Calculated properties

Within GGA-PBE, MnPt6Si (manganese platinum silicide) (P4/mmm, tetragonal) (remark: not the ground state) is found to have a density of electronic states g(E) within roughly 0.4 eV on either side of the Fermi level of 0.669 states/eV per atom.

Within SevenNet-l3i5 (machine-learned potential), the Co-Ni-Al compound CoNiAl (I4mm, tetragonal) (+3% uniaxial strain along [110]) (remark: doubtful: it relaxed to a cell whose proportions differ from the given one's by over 8%) is found to have an E(ε) − E(0) of 4.240 meV atom⁻¹ and a uniaxial tensile stress (negative in compression) of 3.651 GPa.